reaction Ru(EtCp)(dmpd)* → Ru(dmpd)* + (EtCp)* on Ru(0001) precovered with 0.6 (EtCp) per nm², 1.59 nm² cell, dmpd: 2,4-dimethylpentadienyl by r2SCAN+rVV10//rev-vdW-DF2 (remark: the same calculation in rev-vdW-DF2 missed its lab check on clean surfaces' barriers; any barrier to entering the layer is left out; DFT didn't follow the whole path; the saddle is mainly another motion than the bond's breaking) → ETS relative to the gas-phase reactant -0.47 eV
MoCl5* → MoCl4* + Cl* on Mo(110) already carrying 6.2 × 10¹⁴ O adatoms/cm², in-plane cell area 1.12 nm² by rev-vdW-DF2 (remark: this method missed its lab check on clean surfaces' barriers; the saddle has no imaginary mode on a rigid slab; the layer rearranges into a higher form than its reference, and a lower one may exist) → ETS relative to the gas-phase reactant -5.24 eV
reaction H2* → 2 H* on Si-terminated tetragonal MoSi2(112) precovered with 16.9 Si per nm², in-plane cell area 1.24 nm² by rev-vdW-DF2 (remark: this method missed its lab check on clean surfaces' barriers; the layer has a lower arrangement that the search missed; the surface itself rearranges; counts from the reactant's rearranged layer) → ETS relative to the gas-phase reactant 0.67 eV, transition-state energy relative to that on the clean surface, both referenced to the gas phase 0.04 eV
N2H4* → NH2NH* + H* on Rh(111) already carrying 6.0 × 10¹⁴ Cl adatoms/cm², in-plane cell area 1.01 nm² by rev-vdW-DF2 (remark: this method missed its lab check on clean surfaces' barriers; any barrier to entering the layer is left out) → ETS relative to the gas-phase reactant -0.55 eV